Crystal, Space group, observed, Method, Remark, net magnetic moment μ [μB per atom]
isoferroplatinum (FePt₃), -, "FePt3 (disordered, Fm-3m): saturation moment per atom 1 μB (disordered by plastic deformation, 24.9 at.% Fe)", r2SCAN meta-GGA, not the ground state, 1.2
KCuCrN₂, P-4m2, -, DFT (PBEsol), -, 0.4
cubic rubidium nickel fluoride, Pm-3m, "RbNiF3 (6H, P63/mmc): saturation moment per atom 0.152 μB", LDA+U, -, 0.0
BaFe₂SnO₆, R3, -, DFT (PBEsol), -, 0.0